Simulation summary

Q: What does PBEsol+D3(BJ) give for KBaP (F-43m)?
A: The B_0 is 29 GPa.

Q: What does r²SCAN+SOC give for cubic intermetallic VRuBi (F-43m, no. 216)?
A: The harmonic average of the effective mass of holes over crystal directions is 0.791 mₑ.